{"compound": "Ga on Si's site near the interface of SiO2 on the polar faces of Al0.25Ga0.75N", "system": "1.2 Å into the amorphous SiO2 from interface 2, the N face, (000-1), of Al0.25Ga0.75N against SiO2, at a site bonded to 1 N + 3 O", "method": "r2SCAN", "remark": "one site in one model; a metastable level in HSE06; includes a wider rearrangement of the stack; involves a charge at which the stack's own anions bond to each other; the same calculation in HSE06 missed its lab check", "transition level above valence band of Al0.25Ga0.75N (+1/0) [eV]": 1.42}
{"compound": "O interstitial defect near the Al2O3–Al0.25Ga0.75N(0001) interface", "system": "3.8 Å into a-Al2O3, interface 1 = Ga-face (0001) Al0.25Ga0.75N in contact with Al2O3, 2 Al + 1 O bonding in the 0 charge state, 3 Al bonding in the -2 charge state", "method": "HSE06", "remark": "one site in one model; this method missed its lab check", "transition level above valence band of Al0.25Ga0.75N (0/-2) [eV]": 1.57, "transition level below conduction band of Al0.25Ga0.75N (0/-2) [eV]": 2.15, "transition level above valence band of amorphous Al2O3 (0/-2) [eV]": 2.10, "transition level below conduction band of amorphous Al2O3 (0/-2) [eV]": 3.34}
{"compound": "a Ga vacancy with added 2 H near the interface of Si3N4 on the polar faces of Al0.25Ga0.75N", "system": "3.2 Å into the Al0.25Ga0.75N from interface 1, the metal face, (0001), of Al0.25Ga0.75N against Si3N4", "method": "TASK", "remark": "one site in one model; the same calculation in HSE06 missed its lab check", "transition level above valence band of Al0.25Ga0.75N (0/-1) [eV]": 1.00}